amorphous 39.2La2O3·27.5Nb2O5·33.3TiO2
functional: r2SCAN
remark: a learned potential made the glass
static dielectric constant ε0: 23.1

amorphous 43Al2O3·22.3P2O5·34.7SiO2
functional: r2SCAN
remark: a learned potential made the glass
static dielectric constant ε0: 5.21

amorphous 39.9Al2O3·60.1HfO2
functional: r2SCAN
remark: a learned potential made the glass
static dielectric constant ε0: 13.9

amorphous Ga8Ge18Sb16Se58
functional: r2SCAN
remark: a learned potential made the glass
static dielectric constant ε0: 16.4

amorphous In20Ge37Te13S30
functional: r2SCAN
remark: a learned potential made the glass
static dielectric constant ε0: 28.7

amorphous Sn14Ge32S54
functional: r2SCAN
remark: a learned potential made the glass
static dielectric constant ε0: 21.8

amorphous Sb21Ge19Te60
functional: r2SCAN
remark: a learned potential made the glass
static dielectric constant ε0: 36.0

amorphous 74.2HfO2·18.9Al2O3·6.9Ta2O5
functional: r2SCAN
remark: a learned potential made the glass
static dielectric constant ε0: 15.4